Computed values

HSE06@PBE run on PbSrSn2O6 [P4/mmm] finished: computed band gap = 3.18 eV
PET-OMAD-S (machine-learned potential) run on Ti3Nb2N5 [I4/mmm] finished: bulk modulus = 280 GPa
DFT (PBE) run on Sc4AlN5 (100) surface [C2/m], 9.1 Å film finished: work function = 3.37 eV
MS2 run on Mg2SiGeO6 [R3] (remark: doubtful: it includes the strain energy of another functional's geometry) finished: formation energy = -2.39 eV per atom
DFT (PBEsol) run on Mg2CdO3 [I4/mmm], neutral missing O atom (next to 1 Cd and 5 Mg), 30-atom cell finished: mean outward shift of the defect site's first shell of neighbours = -0.011 Å, largest shift of a host atom = 0.713 Å
DFT (PBE) run on rock salt yttrium bismuthide, neutral missing Bi atom, 32-atom cell finished: density of states within about 0.4 eV of the Fermi level = 0.273 states/eV per atom
DFT-LDA run on CsAlBr4 (cesium tetrabromoaluminate) [Pnma] (remark: doubtful: it includes the strain energy of another functional's geometry) finished: formation energy = -1.66 eV per atom
DFT (PBE) run on L21 MnAu2Al, neutral missing Mn atom, 32-atom cell finished: mean outward shift of the defect site's first shell of neighbours = -0.118 Å, largest shift of a host atom = 0.118 Å
PW91 run on MgZnTe2 (11-20) surface [P3m1], 11.2 Å film finished: ionization energy = 5.59 eV
PET-OMAD-S (machine-learned potential) run on In2GaAlSbAs3 [Cm] finished: formation energy = -0.19 eV per atom
PBE+D3 run on CuPt-ordered GaAlAs2, neutral missing As atom (next to 3 Al and 1 Ga), 28-atom cell, from the pure elements (remark: doubtful: it includes the strain energy of another functional's geometry) finished: formation energy = 4.14 eV
HSE06@PBE run on CsYHgSe3 (110) surface [Cmcm], 8.1 Å film finished: computed band gap = 3.08 eV; vs measured: bulk CsYHgSe3 (orthorhombic, Cmcm): band gap 2.54 eV (single crystal, (001) face, measured on (001) crystal face)
WC run on marcasite-type ruthenium diantimonide, Sn at the Sb position, 25% Sn finished: computed gap between filled and empty levels = 0.000 eV
DFT (PBE) run on β-Ga2O3 [C2/m], (100) surface, 12.1 Å film finished: computed band gap = 1.98 eV; vs measured: bulk Ga2O3 (β, C2/m): optical gap 4.7 eV (single crystal, (100) face, UV transmission)
r2SCAN meta-GGA run on CdHg4S5 [Imm2], As at the S position (next to 2 Cd and 2 Hg), 10% As finished: computed gap between filled and empty levels = 0.000 eV
DFT (PBE) run on CoAuSi2 (010) surface [Pmn21], 11.0 Å film finished: mean distance to the nearest neighbour = 2.341 Å, distance between the film's outermost nuclei = 9.518 Å, shortest distance between two atoms = 2.230 Å
HSEsol run on SrCd2As2 [P-3m1] finished: computed band gap = 0.93 eV
DFT (PBE) run on Al6P3As2Sb (100) surface [C2], 12.0 Å film finished: ionization energy = 5.26 eV
DFT (PBEsol) run on Si3CGe2 [I-4m2] finished: formation energy = 0.29 eV per atom
PET-OMat-S (machine-learned potential) run on AuCu3 [R-3m], (11-20) surface, 6.7 Å film finished: surface energy = 1.23 J/m²
PW91 run on NiH [Fm-3m], (001) surface, 11.2 Å film (remark: doubtful: it includes the strain energy of another functional's geometry) finished: surface energy = 1.21 J/m²
DFT (PBE) run on Y2ZnHg [Fm-3m] finished: density = 7.510 g/cm³, mean distance to the nearest neighbour = 3.170 Å, lattice constant a = 7.322 Å, mean distance from Zn to its 8 nearest neighbours = 3.170 Å, mean distance from Hg to its 8 nearest neighbours = 3.170 Å
DFT (PBEsol) run on FePd (iron palladium) [P63/mmc], (10-10) surface, 4.6 Å film finished: density of states within about 0.2 eV of the Fermi level = 0.655 states/eV per atom, spin polarisation near the Fermi level = -52.30 %, largest spin moment on one atom = 3.000 μB
revPBE run on Ti2AgIn (110) surface [P4mm], 4.6 Å film (remark: doubtful: it includes the strain energy of another functional's geometry) finished: surface energy = 0.99 J/m²